Calculated properties

When hexagonal UCoGa [P-62m] is calculated with r²SCAN, the interband ε2 at 3 eV is 18 and the interband ε2 at 5 eV is 10. We ran r2SCAN+rVV10 on monoclinic C6H7Br4NTi [P21/c] and found that its enthalpy of formation is -0.41 eV per atom. When Cs3KAu2Bi2 [Pm] is calculated with r2SCAN+rVV10, the mean Bader charge on cesium atoms is 0.70 e, the mean Bader charge on potassium atoms is 0.76 e, the mean Bader charge on gold atoms is -0.71 e and the mean Bader charge on bismuth atoms is -0.72 e. We ran r2SCAN+rVV10 on tetragonal LiGa3I4 [I4/mmm] and found that its V/N is 32.7 Å3/atom.